Calculated properties

HSE06 ΔSCF on r2SCAN+rVV10 geometries run on bare monoclinic HfO2(001), surface Hf atom (bonded to H and 6 O; 1.1 Å below the adsorbate-free surface's top heavy atom) beside reacted trisilylamine (split into H8NSi3 (on Hf and O) and H (on Hf)), coverage 0.95 per nm² (remark: its lab check passed, but had no case like this; the surface is metastable, as it has a lower form; other products may be lower; less sure for a transition metal in a compound) finished: ΔE_B(Hf 4f7/2) relative to the substrate line = -0.01 eV